Simulation summary

Crystal	System	Functional	Remark	Reduction in lattice thermal conductivity at 300 K [%]	Excess thermal resistivity at 300 K [m K/kW]
α-aluminum(III) oxide	As on the Al site, direction-averaged, q = +2, n_def = 1e20 cm⁻³, carrier-phonon scattering not included	r²SCAN + T-matrix and Boltzmann transport	this method missed its lab check on dopants that give free carriers; the defect's scattering is probably a little low	17	5.3